{"formula": "YbMgTl2", "sg": "Fm-3m", "xc": "r2SCAN", "Bader partial charge averaged over Yb sites [e]": 1.28, "Bader partial charge averaged over Mg sites [e]": 1.42, "Bader partial charge averaged over Tl sites [e]": -1.35}
{"formula": "Bi3MnO6", "sg": "Cmc21", "xc": "r²SCAN+U", "Bader partial charge averaged over Bi sites [e]": 1.92, "Bader partial charge averaged over Mn sites [e]": 1.76, "Bader partial charge averaged over O sites [e]": -1.25}
{"formula": "NdCuO2", "sg": "R-3m", "xc": "r2SCAN", "Bader partial charge averaged over Nd sites [e]": 2.20, "Bader partial charge averaged over Cu sites [e]": 0.52, "Bader partial charge averaged over O sites [e]": -1.36}
{"formula": "CsCdPuS3", "sg": "Cmcm", "xc": "r²SCAN+rVV10", "Bader partial charge averaged over Cs sites [e]": 0.82, "Bader partial charge averaged over Cd sites [e]": 0.78, "Bader partial charge averaged over Pu sites [e]": 1.81, "Bader partial charge averaged over S sites [e]": -1.14}
{"formula": "MgZrPd2Ag2In2", "sg": "P-4m2", "xc": "r2SCAN", "Bader partial charge averaged over Mg sites [e]": 1.60, "Bader partial charge averaged over Zr sites [e]": 1.63, "Bader partial charge averaged over Pd sites [e]": -1.12, "Bader partial charge averaged over Ag sites [e]": -0.68, "Bader partial charge averaged over In sites [e]": 0.18}
{"formula": "Y3InTe2", "sg": "Immm", "xc": "r²SCAN+rVV10", "Bader partial charge averaged over Y sites [e]": 1.64, "Bader partial charge averaged over In sites [e]": -1.91, "Bader partial charge averaged over Te sites [e]": -1.50}
{"formula": "AgMn4O8", "sg": "C2/m", "xc": "r²SCAN+U", "Bader partial charge averaged over Ag sites [e]": 0.84, "Bader partial charge averaged over Mn sites [e]": 1.93, "Bader partial charge averaged over O sites [e]": -1.07}
{"formula": "Ba2CaAg2", "sg": "P4/mbm", "xc": "r2SCAN", "Bader partial charge averaged over Ba sites [e]": 1.03, "Bader partial charge averaged over Ca sites [e]": 0.66, "Bader partial charge averaged over Ag sites [e]": -1.36}